First-principles data

* cubic strontium titanium oxide, point defect Ar_{i}: DD-RSH-CAM (remark: the guest may have taken a host atom's site) distance between Ar and its nearest neighbor Ti in the 0 charge state 2.44 Å